Computed values

At the TASK level, interstitial O near the HfO2/Si(001) interface (0.6 Å into the Si from interface 2, the lower (001) face of Si against HfO2, bonded to 2 Si at charge 0, bonded to 1 Hf + 1 Si at charge -2) (remark: one site in one model; one charge is only metastable; its rebonding leaves an atom further out short of a bond; its depth differs with its charge; the same calculation in HSE06 missed its lab check) shows a thermodynamic transition level ε(0/-2) relative to the Si valence band maximum of 1.26 eV.
According to ωB97X-D3(BJ), the vapor-phase oxidative addition (OA) step Pt(CH3)2 + PH3 → PtH(CH3)2(PH2) (remark: a species has a lower, rearranged form; a species is a high-lying triplet, not what would really form) has a Hirshfeld partial charge on Pt in the reaction product of 0.28 e.
According to r²SCAN with HSE06 band edges, Sn at the S position in ordered ZnSe0.25S0.75 [P-43m, No. 215] (ordered alloy) (remark: a further charge may be stable; a charge may not be stable) has a lowest charge state that is stable of -2 e.
According to r²SCAN on HSE06 geometries, a complex of C at the O position and Ta at the Hf position in ferroelectric orthorhombic hafnium(IV) oxide (charge 0, spin 1/2, on the O site with 3 Hf at a mean 2.10 Å, about C1 symmetry, nucleus: O with 2 Hf at 2.05 to 2.16 Å and 1 Ta at 2.11 Å, 2.69 Å from the atom with the most spin) (remark: this charge is never the stable one; the electron may be partly the host's own; in a test radical the isotropic part was over 25% off the all-electron value) has an isotropic hyperfine parameter a for ¹⁷O of -11.5 MHz and an anisotropic ¹⁷O hyperfine coupling constant b (A∥ = a + 2b) of -6.91 MHz.
According to ωB97M-V/SMD//B3LYP-D4, the second transition state in the aqueous cleavage of the Si-N bond of Si(NHSiH3)2(NH2)-NH2 (a cluster model of silicon nitride) by F⁻ with NH4⁺ (3 further explicit waters, etchant at 1 mol/L, its parts already together, associative path; at this point: Si-N breaks) has a Wiberg bond index of the Si–N bond to the leaving group of 0.12, an IAO-derived charge of the silicon center of 1.81 e and a leaving-nitrogen IAO charge of -0.84 e.
At the HSE06 hybrid DFT level, N_O with added H near the a-Al2O3/a-InGaZn4O7 interface (a-InGaZn4O7 side of interface 1, d = 2.2 Å) (remark: one site in one model; the passivant doesn't stay bonded at the defect; its depth differs with its charge; this method missed its lab check) shows an isotropic 14N hyperfine parameter at the most spin-polarized atom in charge state +1 of 26.1 MHz.
At the r²SCAN-D4//ωB97X-D3(BJ) level, the reactant complex of the gas-phase oxidative addition Rh(EtCp) + HI → RhH(EtCp)I (triplet) (remark: not checked against measurements) shows a relative enthalpy at 298 K (vs. separated reactants) of -98.6 kJ/mol.
According to r²SCAN+rVV10, Al0.75Sc0.25N, layered hexagonal, buckling suppressed by constraint, cation-site dopants Ca (4.17%) and Si (4.17%) (zero pressure, one Al32Sc12Si2Ca2N48 SQS) has a V/N_cation of 21.59 Å3 and a lattice constant ratio (c/a) of 1.248.
At the r²SCAN+rVV10 with HSE06 band edges level, F at the Te position in zinc-blende cadmium(II) telluride [F-43m, No. 216] (remark: this method missed its lab check on levels) shows a zero-phonon energy for hole capture at a centre of charge -1 of 0.86 eV, a reorganization energy for hole capture by the q = -1 defect of 0.42 eV and a classical barrier ΔE_b for non-radiative hole capture in the -1 charge state of 0.12 eV.
According to r2SCAN meta-GGA, a complex of Li at the Ga position and Si at the Ga position in wurtzite gallium mononitride (charge 0, Cs symmetry, local vibrational mode: the 11th highest of 11, in a phonon gap) (remark: its lab check passed, but had no case like this) has a ν_harm of 358 cm⁻¹, a harmonic wavenumber for ²⁸Si → ³⁰Si isotopic substitution at the Si atom of the defect of 357 cm⁻¹, a harmonic vibrational wavenumber after ⁷Li → ⁶Li substitution of the defect Li atom of 370 cm⁻¹ and a harmonic LVM frequency for ¹⁵N instead of ¹⁴N at one nitrogen located 1.73 Å from the defect silicon of 356 cm⁻¹.
At the DD-r²SCAN level, Ru on In's site in zinc-blende InP [F-43m] (net spin 0 μB at charge +1 and 1 μB at charge 0) (remark: such values missed their lab check) shows a Franck–Condon energy E_FC in final charge state +1, from the ground-state geometry of initial charge state 0 of 0.19 eV, a Huang–Rhys factor in charge state +1, starting from the geometry of charge state 0 of 11, a ħΩ (charge +1, +1/0 configuration coordinate) of 15 meV, a Franck–Condon energy E_FC in final charge state 0, from the ground-state geometry of initial charge state +1 of 0.19 eV, a Huang–Rhys factor in charge state 0, starting from the geometry of charge state +1 of 11 and a ħΩ (charge 0, +1/0 configuration coordinate) of 15 meV.
At the r2SCAN meta-GGA level, O interstitial in amorphous In-Ga-O (In:Ga = 1:1) (remark: a learned potential made the glass; not checked against measurements; it may sooner change its charge at some sites; a lower hop is often missed) shows a standard deviation over sites of the lowest single-hop barrier (charge -2, the spare oxide ion moves on) of 0.33 eV.
According to HSE06 on r²SCAN geometries, an In atom (bonded to 5 O; 3.48 Å from the defect) at an O vacancy holding one H (charge +1; as H on metal; the missing O was bonded to 1 In and 2 Ga; nearest metals Ga at 1.9 Å, Ga at 2.2 Å, In at 2.8 Å, In at 3.4 Å and In at 3.5 Å) in amorphous 3:1:1 indium-gallium-zinc oxide (remark: such values missed their lab check, which had only other elements; a learned potential made the glass) has a quadrupole coupling constant C_Q of ¹¹⁵In of 181 MHz.
According to r²SCAN ΔSCF on r²SCAN+rVV10 geometries, an O atom (in CH3O3Zn; bonded to 2 O) of the adsorbed product of the step O-ZnMe* + O3 → O-Zn(OOOMe)* (earlier: ZnMe2 binds at O-H and loses Me as CH4) on α-cristobalite SiO2(101) with 4.9 single silanols per nm² (coverage 0.61 per nm²) (remark: not checked against measurements; the product may have lower forms) has an initial-state part of the O 1s shift (relative to O bonded to 2 O in gaseous O3) of -4.82 eV.
At the r2SCAN meta-GGA level, a Zn atom (neighbours O at 1.94, 1.96 and 2.03 Å; H at 1.66 Å; nearest metal Zn at 2.95 Å; 1.66 Å from the defect) at an O vacancy holding one H (charge +1; as H on metal; the missing O was bonded to 4 Zn; nearest metals Zn at 1.8 Å, Zn at 1.8 Å, Zn at 2.0 Å, Zn at 2.4 Å and Zn at 3.1 Å) in amorphous ternary oxide containing indium and zinc in a mole ratio of 1 to 2 (remark: not checked against measurements; a learned potential made the glass; without the cell's charged background, about 0.2 eV higher per unit of positive charge; with the core hole its sign may differ) shows an initial-state Zn 1s binding energy relative to the average for zinc in the defect-free film of 0.69 eV and a ΔE_B(Zn 1s, initial state) with respect to the same site in the defect-free cell of 0.77 eV.
According to RPBE on r²SCAN geometries, Ru at the N position in Ta4N5 [I4/m, No. 87] (lowest-energy inequivalent site, rich limits bounded by the elemental phases or spontaneous vacancy formation, competing compounds not considered) (remark: not checked against measurements) has a Ru impurity formation energy in the Ta-rich limit, referenced to bulk Ru of 1.89 eV and a Ru impurity formation energy in the N-rich limit, referenced to bulk Ru of 3.30 eV.
According to r2SCAN meta-GGA, an In atom (bonded to 6 O; to 5 O without the defect; 2.86 Å from the defect) at an O vacancy holding two H (charge +2; as one H on metal and a hydroxyl; the missing O was bonded to 4 In; nearest metals In at 1.9 Å, In at 2.4 Å, In at 2.5 Å, In at 2.9 Å and Zn at 3.5 Å) in amorphous ternary oxide containing indium and zinc in a mole ratio of 2 to 1 (remark: such values missed their lab check, which had only other elements; a learned potential made the glass) has a quadrupole coupling constant C_Q of ¹¹⁵In of 379 MHz and an asymmetry η_Q of the quadrupole coupling tensor of 0.40.
At the RPBE//rev-vdW-DF2 level, the reaction SiH3CH3* → SiH2CH3* + H* on Si-terminated CoSi2(111) precovered with 6.3 CH2CHCH2 per nm² (surface cell area 1.12 nm²) (remark: not checked against measurements; the surface itself rearranges; the layer rearranges into a higher form than its reference, and a lower one may exist; the search may have missed a lower arrangement of the layer) shows a reaction energy with each species adsorbed separately of 1.11 eV.
At the r²SCAN + one-dimensional multiphonon theory with HSE06 coupling level, Sb at the Al position in rhombohedral perovskite lanthanum aluminium oxide (M_tot = 0 μ_B at q = +2, M_tot = 1 μ_B at q = +1) (remark: one charge is never the lowest (negative U); from an extrapolated curve; other routes probably dominate; such values missed their lab check badly, and real capture can be far faster) shows a direct nonradiative multiphonon electron capture cross section at room temperature, initial charge state +2 of 1.3e-21 cm².
At the PBEsol ΔSCF on HSE06 geometries level, an O atom (bonded to 2 Si at 1.62 Å with an angle of 138°; 3.3 Å from the defect's centre; 0.3 Å into the amorphous HfO2 from the SiO2/HfO2 interface nearest the channel's lower face) at interstitial H (charge +1; 1.2 Å into the amorphous HfO2 from the SiO2/HfO2 interface nearest the channel's lower face) in a stack of HfO2/SiO2 on Si(110) (remark: atoms' shifts narrowly missed their lab check; one small model of the interface; includes this model's interface dipole) shows an O 1s binding energy shift with respect to the average peak position within the amorphous SiO2 on top of the channel without the defect of 0.28 eV, an initial-state part of the O 1s shift relative to the mean line inside the amorphous SiO2 on the channel's upper face without the defect of 0.21 eV and a final-state part of the O 1s CLS referenced to the defect-free amorphous SiO2 mean line on the channel's upper face of 0.07 eV.
According to r²SCAN+rVV10//rev-vdW-DF2, the dissociation of adsorbed H2 into 2 H adatoms on Mo(321) with C6H6 preadsorbed at 1.8 nm⁻² (surface cell area 1.67 nm²) (remark: the same calculation in rev-vdW-DF2 missed its lab check on clean surfaces' barriers; the clean surface's cell may differ in width) has a change in transition-state energy from the clean surface, with both energies relative to the gas of 0.15 eV.
At the PBEsol on HSE06 geometries level, Li on Mg's site next to a vacancy of Mg in MgO [Fm-3m] (charge 0, spin 1/2, about C2v symmetry, nucleus: O with 5 Mg at 2.00 to 2.06 Å, 3.07 Å from the atom with the most spin, mean of 2 alike) shows an isotropic hyperfine parameter a for ¹⁷O of -3.95 MHz, an anisotropic ¹⁷O hyperfine coupling constant b (A∥ = a + 2b) of -6.16 MHz, a ¹⁷O quadrupolar coupling constant C_Q of 0.64 MHz and a net unpaired spin inside the atomic Voronoi polyhedron of 0.038 electrons.
According to rev-vdW-DF2, an ordered monolayer of the carboxylic acid C12H24O3 (R-COOH → RCOO* + H*, R = 11-hydroxyundecyl, H* on a surface anion) on bare rutile SnO2(110) (areal density 4.66 nm⁻², 2-molecule supercell) (remark: this kind of calculation missed its lab check; sensitive to the slab's thickness; not every molecule is bonded to the surface; protons moved, so the layer isn't quite the equation's product) has an adlayer thickness from the outermost atom of the uncoated surface to that of the adsorbates, disregarding hydrogen of 13.8 angstrom.
According to PBE0-D3(BJ)//ωB97X-D3(BJ), the gas-phase protolysis Ir(EtCp)(CO)2 + HCl → IrCl(CO)2 + EtCpH (EtCpH: 1-ethylcyclopentadiene) (remark: the same calculation in ωB97M-V missed its lab check on transition metals' reaction enthalpies) has a ΔH_rxn at 298 K of 98.6 kJ/mol.
At the r2SCAN meta-GGA level, the 12 non-hydroxyl O atoms (those within 4 Å of the defect) at interstitial H (charge +1; as a hydroxyl; nearest metals Zn at 2.4 Å, Zn at 2.5 Å, Zn at 2.7 Å, In at 2.8 Å and Zn at 3.0 Å) in amorphous ternary oxide containing indium and zinc in a mole ratio of 1 to 3 (remark: not checked against measurements; a learned potential made the glass; without the cell's charged background, about 0.2 eV higher per unit of positive charge) shows an initial-state ⟨E_B(defect) − E_B(no defect)⟩ for the O 1s level of the same atoms of 0.14 eV.
According to r²SCAN+rVV10, a gain peak (mostly the antisymmetric C-H stretch of CH3 bonded to Si; the higher in wavenumber of 2 such) in the infrared difference spectrum (after less before, reacting groups only, field normal to the surface, 20 cm-1 line width) of the step SiMe3(NMe2) → SiMe3* + NMe2* on uncovered hexagonal La2O3(0001) (cell area 1.2 nm²) (remark: such values missed their lab check in r2SCAN+rVV10; the product may have lower forms) has a ν̃_harm of 3082 cm⁻¹.
At the r2SCAN meta-GGA level, a complex of Cl at the O position and a native O interstitial in monoclinic zirconium(IV) oxide (charge state +1, 3-fold coordinated O site, C1 symmetry) shows an O–O bond length at the defect of 1.484 angstrom and a total spin magnetic moment of 0 μB.
At the r²SCAN+rVV10 level, ZrCl4 adsorbed on graphite(0001) (coverage 0.77 per nm², intact) shows a net atoms-in-molecules (Bader) charge on the adsorbate of -0.01 e and a ΔWF on adsorption of 0.11 eV.
At the optB88-vdW on rev-vdW-DF2 geometries level, an ordered monolayer of the thiol C12H26S (R-SH → RS* + ½ H2, R = dodecyl) on bare ZrN(100) (3.82 molecules per nm², 2 per cell) (remark: not checked against measurements; noisy by about 0.05 eV) shows a bare-surface work function Φ_0 of 2.70 eV.
According to r²SCAN+rVV10, a C atom (bonded to H and 2 C, and to Si of the surface; one of 2 alike) of intact adsorbed CpH on clean NiSi(010) (Pnma setting, b the shortest axis) (surface coverage 0.89 nm⁻²) (remark: the thin slab distorts; the surface is metastable, as it has a lower form) has a length of the C–H bond of 1.09 angstrom, a min. C-C bond distance of 1.52 angstrom, a maximum C–C bond length of 1.53 angstrom, a C–Si bond length to the surface of 1.91 angstrom and a height above the topmost non-hydrogen atom of the adsorbate-free surface of 1.9 angstrom.
At the r2SCAN meta-GGA level, Ru (elemental ruthenium) [Fm-3m, No. 225] (stretched along [111] with all other stress components relaxed to a constant 2 GPa hydrostatic tension, stress and strain in excess of their hydrostatic values) shows an ε_trans along [1-10] at ε_axial = +1% of -0.2 % and an ε_trans along [1-10] at ε_axial = +2.5% of -0.4 %.
According to r²SCAN molecular dynamics, the recoil ejection of Cl from the surface of chlorinated rutile TiO2(110), with 2.6 terminal Cl and 2.6 bridging Cl per nm² (PKA: outermost Cl with 1 Cl–Ti bond to the surface, direction: outward normal, cell: 1.15 nm², temperature: 0 K) (remark: not checked against measurements) has an outward kinetic energy of escaped chlorine (estimated, 4.646 eV recoil) of 0.18 eV and an outward kinetic energy of escaped chlorine (estimated, 6.093 eV recoil) of 1.72 eV.